Calculated properties

| Formula | Space group | Case | Functional | Work function [eV] |
|---|---|---|---|---|
| CsVSe3 | C2221 | (110) surface, 19.4 Å film | DFT-PBEsol | 3.76 |
| Mo8 Ta1 W2 (0 0 1) surface | C2/m, #12 | 11.9 Å film | DFT-r2SCAN | 3.97 |